Simulation summary

DFT-r2SCAN gives monoclinic LiLa₂AsO₆ (C2/m) an electron effective mass along b of 0.76 m₀, an electron effective mass at 7° from the normal to the bc plane of 0.77 m₀ and a conduction-band effective mass at 7° from the c axis of 0.94 m₀. DFT-r2SCAN predicts that monoclinic Na₃BeO₃ (P2₁/c) has an electron effective mass along b of 4.7 m₀, an electron mass 7° off the ab-plane normal of 16 m₀ and an effective electron mass at 7° to the a direction of 48 m₀. DFT-r2SCAN gives rhombohedral Dy₂O₃ (R3̄c) a conduction-band effective mass parallel to the ab plane of 0.53 m₀ and a me* along c of 0.40 m₀. r2SCAN+rVV10 gives ReH2Br6 (P21/c) an electron effective mass along b of 6.5 m₀ and an electron effective mass me* at 25° to [101] of 6.7 m₀.